formula  space group  case  theory  result  measured
ordered Ge0.5Si0.5C  P3m1, no. 156  -  DFT-PBEsol  average high-frequency dielectric constant 7.581; long-wavelength refractive index n∞ averaged over polarisation directions 2.753; extraordinary minus ordinary refractive index 0.083  -
As  Cmce  sheet, 2 layers  PBE+D3(BJ)  cleavage energy 0.66 J/m²  -
cubic BaTiO3  Pm-3m  -  DFT-PBEsol  cell length a 3.973 angstrom; crystallographic density Dx 6.176 g/cc; average nearest-neighbour interatomic distance 2.151 angstrom; average distance from Ti to its 6 nearest neighbors 1.986 angstrom  a = 3.98 Å (E2_1 (perovskite type), listed as cubic, diffraction), density = 6.02 g/cm³ (cubic)
FeB-type TiB  -  neutral Ti vacancy defect (Vac_Ti), 32-atom simulation cell  DFT-r2SCAN  average outward breathing displacement of the defect's nearest neighbours 0.027 angstrom; max. displacement of host atoms 0.091 angstrom  -